Calculated properties

At the PBEsol level, Hf2TaNi in P4/mmm (remark: without LO-TO splitting) shows a top zone-centre optical mode of 179 cm-1.
At the CHGNet 0.3.0 (machine-learned potential) level, NaCl-type indium monophosphide ((110) biaxial strain, ε = -1%) shows a lowest Γ-point phonon frequency excluding acoustic modes (imaginary reported as negative) of -114.5 cm-1.
According to SCAN+rVV10, Mo₂YSi₂C in P4/mmm has a DOS near EF (about ±0.2 eV) of 0.454 states/eV per atom.
According to LDA, AlGaAsN in P3m1 has a formation energy from the elements of -0.34 eV per atom.
According to PBEsol+D3(BJ), AlGa₂InSb₄ in Amm2 has a computed band-gap energy of 0.25 eV.
At the PET-MAD-S 1.6 (machine-learned potential) level, SnHfO₄ in Cmmm (at 9 GPa) shows a lowest Γ-point phonon frequency excluding acoustic modes (imaginary reported as negative) of 84.75 cm-1, a lattice thermal conductivity at room temperature, averaged over x, y and z of 29.96 W/(m K) and an average lattice thermal conductivity of the isotopically pure crystal at room temperature of 30.49 W/(m K).
According to r2SCAN, ZnRhPtTi in I-4m2 (remark: doubtful: two programs disagree under PBEsol) has a product of resistivity and electron mean free path in the ab plane of 45.85 10⁻¹⁶ Ω m².
According to r2SCAN+D4, Cu₂CaSiSe₄ in I-42m (remark: without LO-TO splitting) has a top zone-centre optical mode of 415 cm-1.